First-principles data

| Crystal | Symmetry | System | Functional | Remark | Result | observed |
|---|---|---|---|---|---|---|
| product complex of the vapor-phase ligand redistribution BBr3 + AlH3 → BHBr2 + AlH2Br | - | S = 0 | PW6B95-D3(BJ)//ωB97X-D3(BJ) | not checked against measurements | enthalpy at 298 K with respect to the infinitely separated reactants -223.4 kJ mol⁻¹ | - |
| gas-phase reaction Mg(iPr-amd)2 + HF → MgF(iPr-amd) + HiPr-amd | - | iPr-amd: N,N'-diisopropylacetamidinato | ωB97M-V//PBE0-D3(BJ) | not checked against measurements | 298 K reaction enthalpy -9.7 kJ mol⁻¹; Gibbs free energy of reaction at 298 K and 1 bar -29 kJ mol⁻¹; Gibbs free energy of reaction at 500 K and 1 bar -43 kJ mol⁻¹; Gibbs free energy of reaction at 700 K and 1 bar -58 kJ mol⁻¹ | - |
| ruthenium (0001) bearing a complete H adlayer in the fcc positions | - | surface Ru atom (bonded to 4 H and 9 Ru; 0.1 Å above the adsorbate-free surface's top heavy atom) beside adsorbed atomic H, θ = 0.99 nm⁻² | PBEsol ΔSCF on r2SCAN+rVV10 geometries | - | EB(Ru 3d5/2) (EF = 0, calibrated to one experimental line) 279.93 eV; ΔBE(Ru 3d5/2) vs. the substrate peak -0.07 eV | - |
| the reaction 13 AlH(CH3)2(g) + TiF4(g) → Al3Ti(s) + 6 Al(CH3)3(g) + 4 Al(CH3)2F(g) + 13/2 H2(g) | - | - | rev-vdW-DF2 | this method missed its lab check, putting depositions too far uphill | ΔE_elec of reaction -7.51 eV; free energy of reaction, ΔGr, at 200 °C and a partial pressure of 1 bar for each gas -7.48 eV; free energy of reaction, ΔGr, at 300 °C and a partial pressure of 1 bar for each gas -7.54 eV; free energy of reaction, ΔGr, at 400 °C and a partial pressure of 1 bar for each gas -7.60 eV | - |
| Pca2₁ HfO2 with 3.12% Ca on cation sites, compensated by vacancies on 1.56% of O sites | - | film constrained in plane to the (111) net of the polar phase, biaxially strained by -2%, own lowest-energy orientation, alloy modeled by one Hf31CaO63 SQS | HSE06 on r2SCAN+rVV10 geometries | not checked against measurements | ΔE_HOMO relative to the polar Pca2_1 film, aligned at the anions 0.00 eV; ΔE_CBM vs polar Pca21 film (anion alignment) 0.00 eV | - |
| intermediate structure of parallel bilayer MoS2 halfway between the AbA BcB and AbA CaC configurations | - | biaxially strained by -4%, stacking written from the bottom layer up, anion sites capitalized | r2SCAN+rVV10 | not checked against measurements | ΔE relative to AbA BcB stacking 12.14 meV per unit cell; d_int (distance between the layers' facing atomic planes) 3.264 Å | - |
| wurtzite CoO(0001) with 5.7 bridging OH per nm² (a model of cobalt's native oxide) versus methylated amorphous SiO2 (a model of SiOCH), with 2.8 Si-CH3 and 1.4 OH per nm² | - | initial uptake of bis(ethylcyclopentadienyl)ruthenium after the inhibitor acetic acid (100 Pa; a layer with a one-molecule gap in each cell wherever it stays, which leaves SiOCH with none), precursor at 10 Pa | transition-state theory on r2SCAN+rVV10 (no better than guessing on published processes) | this method missed its lab check on sticking probabilities; first steps on ideal surfaces, not a film's selectivity; one patch of a glass that a learned potential made; the limits are for a further step that takes 1 s or no time; the slab may have a lower form; this approach missed its lab check on selectivity; uptake on SiOCH may be too high; uptake on oxidised Co may be too low | lower end of the estimated range of log10 of the oxidised Co versus SiOCH uptake-rate ratio at 150 °C -5.1; upper limit of log10 of the uptake rate on oxidised Co over that on SiOCH at 150 °C -1.1 | - |
| gaseous LuI | - | name: lutetium monoiodide | B2GP-PLYP-D3(BJ)//ωB97X-D3(BJ) | not checked against measurements; includes a large, rough spin-orbit shift; probably a little low, as the bonds to iodine come out too short | vertical electron affinity (VEA) 0.24 eV | - |
| AlN | - | nearest-neighbor B_Al–Si_Al pair, most stable configuration of each charge state | HSE06 | not checked against measurements | formation energy change ΔE_form of the defect in charge state 0 for a -1.5% hydrostatic change in cell volume -156 meV; formation energy change ΔE_form of the defect in charge state 0 for a +1.5% hydrostatic change in cell volume 148 meV; formation enthalpy change of the defect in charge state 0 with +2% equibiaxial strain in the (001) plane 229 meV; E_form(ε = -1%) − E_form(ε = 0), uniaxial σ ∥ [100], q = 0, lowest-energy orientation -127 meV; E_form(ε = +1%) − E_form(ε = 0), uniaxial σ ∥ [100], q = 0, lowest-energy orientation -10 meV | - |
| Al(dmap)(CH3)2 adsorbed on Al/Ni-terminated NiAl(110) | - | dmap: 1-dimethylamino-2-propoxide | optB88-vdW//rev-vdW-DF2 | the same calculation in rev-vdW-DF2 missed its lab check | adsorption energy E_ads (negative = bound) -1.56 eV; formation energy w.r.t. Al(s) + CH4(g) + H2O(g) + NH3(g) + H2(g) 2.34 eV | - |
| isolated neutral H–V atom pair | - | lowest electronic state found, unrestricted calculation | scalar-relativistic Hartree-Fock | unlike r2SCAN's | net number of unpaired electrons at 0.45 Å 2; net number of unpaired electrons at 0.5 Å 2; net number of unpaired electrons at 0.6 Å 2; net number of unpaired electrons at 0.7 Å 2 | - |
| gas-phase reaction CH3CH(OH)CH2NCH2 → CH3C(CH2)OH + CH2NH | - | - | ωB97M-V//PBE0-D3(BJ) | not checked against measurements | ΔHr(T = 298 K) 62.7 kJ mol⁻¹ | - |
| gas-phase reaction AlEtCl2 → AlHCl2 + C2H4 | - | - | transition-state theory on ωB97M-V//PBE0-D3(BJ) | not checked against measurements | log10 of the first-order rate coefficient at the high-pressure limit, in s⁻¹, at 200 °C -5.0; log10 of the first-order rate coefficient at the high-pressure limit, in s⁻¹, at 300 °C -1.9; log10 of the first-order rate coefficient at the high-pressure limit, in s⁻¹, at 400 °C 0.3 | - |
| InGaZnO4 (amorphous) | - | In atom (neighbours O at 2.03, 2.04, 2.05 and 2.09 Å; nearest metal Ga at 3.24 Å; 5.73 Å from the defect) at an O vacancy (charge +1; the missing O was bonded to 2 In, 1 Ga and 1 Zn; nearest metals In at 2.0 Å, Zn at 2.2 Å, Ga at 2.3 Å, In at 2.8 Å and Zn at 3.2 Å) | LAK on r2SCAN geometries | a learned potential made the glass; it may ionize in a larger cell; this form is never the stable one in HSE06 | s-channel spin population in the atom's projector augmented-wave sphere 0.002 electrons; p-orbital spin population in the atom's PAW sphere 0.000 electrons; d-orbital spin population in the atom's PAW sphere 0.000 electrons | - |
| GaAs | - | Ca_Ga, defect charge of -1 | r2SCAN | - | off-center displacement of Ca 0.01 Å | - |
| Ru adatom on free-standing DV-graphene with 4 rim C atoms exchanged for N | - | - | HSE06+rVV10 on r2SCAN+rVV10 geometries | not checked against measurements; leaving the opening costs more; this method shows no barrier at that structure | trans-sheet penetration energy barrier measured from the as-landed position -0.04 eV | - |
| one F atom replacing one O atom in amorphous In-Zn oxide (In:Zn atomic ratio 1:5) | - | O site, host d(O–Zn) = 1.94, 1.94, 1.96, 1.96 Å, EF = E_CBM, μ = ½E(F2) and ½E(O2) | HSE06 (relaxed in HSE06) | a learned potential made the glass; not checked against measurements; one site in one model; includes a lasting rearrangement of the glass | formation energy at charge +1 -0.78 eV; formation energy at charge -1 0.59 eV | - |
| hydroxylated MgO(111), with 13.1 bridging OH per nm² | - | band of the torsion of CH3 bonded to Si (mixed with the motion of the slab's own bonds; 2 modes per cell) at the reacting site after the step O-H* + SiMe3(NMe2) → O-SiMe3* + HNMe2, 0.9 nm² per periodic cell | rev-vdW-DF2 | such values missed their lab check in r2SCAN+rVV10; the product may have lower forms; less sure, as it couples to atoms that were held | intensity-weighted band centre (harmonic) 302 cm⁻¹ | - |
| isolated neutral B–Tc atom pair | - | most stable electronic state found, E = 0 for the dissociated atoms | scalar-relativistic ωB97M-V | not checked against measurements | interatomic potential energy U(r) at r = 1.5 Å -2.835 eV | - |
| Si | - | Re_i, most stable configuration of each charge state | DD-r2SCAN | - | (0/-) charge transition level above the VBM 0.99 eV; pressure coefficient of ε(0/-1) − EV -11 meV/GPa; pressure coefficient of the depth of the (0/-1) charge transition level below the conduction band edge -6 meV/GPa | Si (Fd-3m): defect level below the conduction band 0.07 eV (for Re, acceptor, interstitial, DLTS) |
| monoclinic HfO2 | - | C_O, charge +3, spin 1/2, on the O site with 3 Hf at a mean 2.08 Å, about C1 symmetry, nucleus: Hf with 7 O at 2.07 to 2.20 Å, 2.91 Å from the atom with the most spin | r2SCAN on HSE06 geometries | - | net spin within the atom's Voronoi cell 0.009 electrons | - |
| α-cristobalite SiO2(101) with 4.9 single silanols per nm² | - | reaction Hf-O-H* + Hf(NMe2)4 → Hf-O-Hf(NMe2)3* + HNMe2 (next cycle's ligand exchange; following O-H* + HfCl4 → O-HfCl3* + HCl and then O-HfCl3* + H2O → O-HfCl2(OH)* + HCl and then O-HfCl2(OH)* + H2O → O-HfCl(OH)2* + HCl and then O-HfCl(OH)2* + H2O → O-Hf(OH)3* + HCl; the grafted Hf is bonded to one O and one OH of the surface), 1.63 nm² cell | transition-state theory on HSE06-D3(BJ)//r2SCAN+rVV10 | r2SCAN+rVV10 missed its lab check on barriers; a lower path may exist; other bonds change too; the products lie above the transition state | base-10 logarithm of the rate constant (s⁻¹) at 100 °C, with the adsorbed state as the initial state 11.3; base-10 logarithm of the rate constant (s⁻¹) at 200 °C, with the adsorbed state as the initial state 11.8; base-10 logarithm of the rate constant (s⁻¹) at 300 °C, with the adsorbed state as the initial state 12.1 | - |
| the gas-phase dissociation SnCl2I → SnClI + Cl | - | - | B2GP-PLYP-D3(BJ)//ωB97X-D3(BJ) | not checked against measurements | BDE at 0 K 1.90 eV | - |
| an extra Fe atom in amorphous SiO2 | - | charge +2, mean over cells' lowest sites | r2SCAN | a learned potential made the glass | Bader charge of Fe 1.46 e; N↑ − N↓ 4 Bohr magnetons | - |
| Ta2N | P-31m | ruthenium diffusion by exchange with a vacancy, Ta-site species + V_Ta pair, chemical-potential range cut off by elemental precipitation or spontaneous vacancies, stability against other compounds not imposed | PBEsol on r2SCAN geometries | the same calculation in r2SCAN missed its lab check; diffusion in real samples may be far faster | Ta-rich activation energy for diffusion via equilibrium vacancies 5.61 eV; N-rich activation energy for diffusion via equilibrium vacancies 4.03 eV | - |
| Rh(111) with 4.0 Br per nm² on its terrace | - | etch step *RhBr2 + *Br → RhBr3(g) (the Rh is an adatom, and takes Br from the terrace), 0.99 nm² cell | r2SCAN+rVV10 | not checked against measurements; r2SCAN+rVV10's magnetism here may be an artefact; the open-shell product is less sure; the product is barely a minimum | E_des(product) 4.58 eV | - |
| isolated neutral Mn–Cs atom pair | - | lowest electronic state found, unrestricted calculation | scalar-relativistic r2SCAN | - | net number of unpaired electrons at 0.7 Å 0.00; net number of unpaired electrons at 0.8 Å 0.00; net number of unpaired electrons at 0.9 Å 0.00; net number of unpaired electrons at 1 Å 0.00; net number of unpaired electrons at 1.1 Å 0.00; net number of unpaired electrons at 1.2 Å 2 | - |
| polar orthorhombic (Pca21) Hf0.5Zr0.5O2 with Lu on 12.5% of the cation sites and Ta on 12.5% of the cation sites | - | stress-free, one quasi-random Hf12Zr12Lu4Ta4O64 cell, uniform polarization reversal through the tetragonal structure | r2SCAN+rVV10 | - | average volume per cation in the transition-state structure 33.75 Å3; calculated electronic band gap (at the transition state) 4.13 eV | - |
| In ad-cluster of 3 atoms on Al(111) | - | no chemical reaction with the support | PBEsol | the same calculation in r2SCAN+rVV10 missed its lab check | energy of the heaped or upright form less the flat-lying form 0.84 eV | - |
| gas-phase reaction Ti(NMe2)3(NEt2) → TiH(NMe2)3 + EtN=CHMe | - | - | CCSD(T)//PBE0-D3(BJ) | not checked against measurements | 298 K reaction enthalpy 173.7 kJ mol⁻¹ | - |
| the aqueous cleavage of the Si-N bond of Si(NH2)3-NHSiH3 (a cluster model of silicon nitride) by water (helped by H2SO4) | - | 3 further explicit waters, etchant at 1 mol/L, its parts already together, associative path | ωB97M-V/SMD//B3LYP-D4 | this method missed its lab check; the change with temperature is unreliable; probably overstates the barrier, as another protonated group would leave first; another path, with a much lower barrier, may be taken instead; ωB97M-V's Si-N barriers are far below those from measured etch rates | Δ‡G at 80 °C (greatest increase from the reactants or any preceding local minimum) 36.8 kJ mol⁻¹; base-10 logarithm of the per-bond Eyring rate in s⁻¹ at 80 °C and a pre-associated etchant concentration of 1 mol L⁻¹ 7.4; Δ‡G at 160 °C (greatest increase from the reactants or any preceding local minimum) 37.6 kJ mol⁻¹; base-10 logarithm of the per-bond Eyring rate in s⁻¹ at 160 °C and a pre-associated etchant concentration of 1 mol L⁻¹ 8.4 | - |
| gas-phase ion-pair formation e⁻ + ZnH(iPr) → ZnH⁻ + iPr⁺ + e⁻ | - | - | B2GP-PLYP-D3(BJ)//ωB97X-D3(BJ) | not checked against measurements | thermochemical threshold Eth(0 K) 9.24 eV | - |